Within r²SCAN, Si2MoVN4 [P3m1] (remark: without LO-TO splitting) is found to have a highest optical phonon frequency at Γ of 913 cm⁻¹.

Within HSE06, AlSiP [P3m1] (under uniaxial strain of -4.5% in the [0001] direction, other dimensions fixed) is found to have a theoretical direct gap Eg,dir of 2.245 eV.

WRuSiGe3 [Amm2] was studied in optB86b-vdW, where its volume per atom equals 15 Å³ per atom.

ZrTi2InC [P4/mmm] was studied in PET-OMat-S (machine-learned potential), where its elastic stiffness constant C44 equals 62.30 GPa, its Poisson's ratio from the Hill-averaged bulk and shear moduli equals 0.254, its longitudinal acoustic velocity (polycrystalline average) equals 6.226 km s⁻¹, its transverse elastic wave velocity in the polycrystal equals 3.577 km s⁻¹ and its elastic-constant Debye temperature TD equals 463.3 K.

Within MS2, Cs3RbS2 [P-4m2] is found to have an enthalpy of formation of -1.1 eV atom⁻¹.

BaPbSn2F8 [Imm2] was studied in GGA-PBEsol, where its average ε∞ equals 3.159 and its zero-frequency electronic refractive index (directional average) equals 1.777.

Within PBEsol+DMFT, Mo2Si3C5 [R3m] (+1% (0001) biaxial strain) is found to have a largest long-lived d-shell local moment in the paramagnetic state of 0.246 Bohr magnetons, a maximum instantaneous local moment of a d shell of 1.745 Bohr magnetons and a quasiparticle mass enhancement of 1.190.

Within HSE06, Y2Cu3Si [R-3m] is found to have a D(E) averaged from about 0.2 eV below to about 0.2 eV above EF of 0.453 states/eV per atom.

Within AM05, Zr2S [P-3m1] is found to have a theoretical band gap Eg of 0.0 eV.

Cs6OTe2 [P-3m1] was studied in r2SCAN+D3(BJ)-ATM (remark: without LO-TO splitting), where its highest optical phonon frequency at Γ equals 224 cm⁻¹.

AgAl2O3Cl [Cm] was studied in MGGAC (remark: doubtful), where its orientationally averaged effective hole mass (harmonic average) equals 1.633 mₑ.

Within GGA-PBEsol, rhombohedral aluminum carbide [R-3m] (+1% (10-10) biaxial strain) is found to have a theoretical direct gap Eg,dir of 1.899 eV.

HfSiO4 [P21/m] was studied in r²SCAN, where its bulk modulus K equals 156 GPa.

TaPtAl [F-43m] was studied in r²SCAN, where its min. optical phonon freq. at Γ (imag. as negative) equals 181.9 cm⁻¹, its Tr(κL)/3 at 300 K equals 56.94 W/mK and its κl,avg (300 K, no isotope scattering) equals 57.71 W/mK.

CdCo2P2 [I4/mmm] was studied in GGA-PBEsol, where its enthalpy of formation equals -0.4 eV atom⁻¹.

Within DD-r2SCANH, Zn2STe [R3m] is found to have a theoretical direct gap Eg,dir of 1.567 eV.